Simulation summary

formula, space group, method, net magnetic moment [μB/atom]
Pa₃CeO₈, #166, r²SCAN, 0.2
ZrMnSrN₃, #11, r²SCAN, 0.0
CsPu2F8, C2/m, r2SCAN+U, 0.8
ThCrS₃, #62, r²SCAN, 0.0